Simulation summary

Task: estimate the r2SCAN result for BaCoBi<sub>2</sub> [Cmcm, no. 63] (spins alternating (001) planes).
Answer: mean density of states in a window of roughly ±0.4 eV centred on E<sub>F</sub> 0.447 states/eV per atom, largest on-site spin moment 1.678 μB and E − E(FM start) -49.57 meV per Co atom

Task: estimate the HISS result for ZrMn6GaGe5 [P-6m2].
Answer: mean density of states in a window of roughly ±0.4 eV centred on E<sub>F</sub> 0.276 states/eV per atom, spin polarization around the Fermi energy -3.55 % and largest on-site spin moment 3.776 μB

Task: estimate the r2SCAN result for FeIr<sub>4</sub> [C2/m, no. 12] (-3% biaxial strain in the (001) plane, other dimensions held).
Answer: mean density of states in a window of roughly ±0.4 eV centred on E<sub>F</sub> 0.717 states/eV per atom and largest on-site spin moment 2.888 μB

Q: What does rVV10 give for HfVPt<sub>2</sub>Se<sub>8</sub> [P2/m, no. 10] (spins ferromagnetic)?
A: The mean density of states in a window of roughly ±0.4 eV centred on E<sub>F</sub> is 0.440 states/eV per atom, the spin polarization around the Fermi energy is 45.04 % and the largest on-site spin moment is 1.350 μB.